First-principles data

| crystal | system | functional | n_BSE(589 nm) | experiment |
|---|---|---|---|---|
| rhombohedral Al₄C₃ | +0.75% (112̄0) biaxial strain | HSE06+BSE | 2.889 | unstrained Al4C3 (hexagonal, R-3m): refractive index 2.7 (at 589 nm) |